Simulation summary

Formula & System & Functional & Remark & Contact hyperfine parameter for O-17 [MHz] & Smallest-magnitude principal component of the oxygen-17 hyperfine interaction [MHz] & Intermediate-magnitude principal component of the oxygen-17 hyperfine interaction [MHz] & Oxygen-17 principal hyperfine parameter A of largest magnitude [MHz] \\
\hline
glassy InGaZnO4 & O atom (neighbours Ga at 1.79 Å (which has 3 O), Zn at 1.94 Å (4 O), Zn at 1.95 Å (4 O); 3.01 Å from the defect) at an O vacancy (charge +1; the missing O was bonded to 2 Ga and 1 Zn; nearest metals Ga at 1.7 Å, Zn at 1.9 Å, In at 2.8 Å, Ga at 2.8 Å and In at 3.4 Å) & HSE06 on r2SCAN geometries & not checked against measurements; a learned potential made the glass; this form is never the stable one in HSE06 & -39.3 & -26.3 & -26.6 & -64.9 \\